DFT results

PBEsol + defect scattering theory gives antisite Si on the Mo sublattice in Mo5Si3 (I4/mcm, #140) (Mo(16k)) (remark: not checked against measurements) an isotropic average of the dilute-limit defect resistivity per at.% of 40.5 μΩ cm per at.%.
r2SCAN meta-GGA predicts that F at the Σ5 (310)[001] symmetric tilt grain boundary in bcc W (most stable site, one solute atom per 0.79 nm²) has a distance from the F solute to the nearest W atom of 2.11 Å, a Bader charge on the F solute atom of -0.83 e and a volume of the Voronoi polyhedron around the F solute of 12.8 Å^3.